Computed values

- Ca$_3$Ir$_2$Ge$_4$ (010) [C2/m], t$_{film}$ = 6.4 Å: SevenNet-l3i5 (machine-learned potential) specific surface energy 0.81 J/m^2
- ordered GaP$_{0.5}$Sb$_{0.25}$As$_{0.25}$ [Pm]: DFT-HSE06 Hill-averaged shear modulus G$_H$ 47.29 GPa, isotropic Young's modulus in the Voigt–Reuss–Hill (VRH) scheme 117.3 GPa, enthalpy of mixing ΔH$_{mix}$ from the Pmc21 end members Ga$_2$PSb and Ga$_2$PAs 15.08 meV/atom, ν$_{VRH}$ 0.241, Vickers hardness (empirical model) 7.140 GPa, isotropic aggregate V$_P$ 5.333 km/s
- OsRuP4 [P2/m]: r2SCAN+rVV10 (remark: doubtful: it includes the strain energy of another functional's geometry) heat of formation -0.66 eV per atom
- ZrRhAg$_2$ (100) [I4/mmm], t$_{film}$ = 7.6 Å: DFT-PBEsol average DOS within approximately ±0.2 eV of the Fermi level 0.527 states/eV per atom